First-principles data

We ran r²SCAN on Sr$_{2}$RhIrO$_{6}$ in C2/m and found that its volume is 12.3 Å^3/atom. When Rh3Pb2Se2 in R-3m is calculated with r²SCAN, the imaginary part of the interband dielectric function at 0.5 eV is 39, the imaginary part of the interband dielectric function at 0.75 eV is 34, the imaginary part of the interband dielectric function at 1 eV is 40, the imaginary part of the interband dielectric function at 1.25 eV is 28, the imaginary part of the interband dielectric function at 1.5 eV is 21 and the imaginary part of the interband dielectric function at 2 eV is 14.